{"formula": "Ga₃InP₄", "sg": "No. 160", "case": "+2.4% (11-20) biaxial strain, out-of-plane dimension fixed", "xc": "DFT (PBEsol)", "electron effective mass m* [m₀]": 0.07}
{"formula": "pyrochlore Sn₂Bi₂O₇", "xc": "LAK", "electron effective mass m* [m₀]": 0.41}
{"formula": "TiHfO4", "sg": "Cmmm", "case": "-0.8% biaxial strain in the (001) plane", "xc": "DFT-LDA", "electron effective mass m* [m₀]": 0.92}
{"formula": "Ga₂PAs", "sg": "No. 115", "case": "under biaxial strain of +1% in the (100) plane", "xc": "DFT (PBE)", "electron effective mass m* [m₀]": 0.04}